At the r2SCAN on r2SCAN+rVV10 geometries level, a surface Ti atom (bonded to 5 N, and to C of the adsorbate; level with the adsorbate-free surface's top heavy atom) beside intact adsorbed acetone on bare TiN (100) substrate (areal coverage of 0.86 per square nanometer) shows a Bader charge on Ti in the ground state of 1.88 e and a q_Bader(Ti) with the core hole (hole charge included) of 1.51 e. According to r2SCAN on r2SCAN+rVV10 geometries, a surface Ti atom (bonded to 8 Si, and to Cl of the adsorbate; level with the adsorbate-free surface's top heavy atom; one of 3 alike) beside intact adsorbed Si2Cl6 on bare C54-TiSi2(001) (coverage 0.64 per nm²) (remark: the thin slab distorts; the surface is metastable, as it has a lower form; partly dissociated, with a bond stretched by over 18%; at best metastable, as a reacted form is lower; a bond of the surface opens) has a Bader charge on Ti in the ground state of 1.28 e, a q_Bader(Ti) with the core hole (hole charge included) of 0.88 e and a range (max − min) of Ti 2p3/2 shifts over like atoms in the initial-state approximation of 0.08 eV.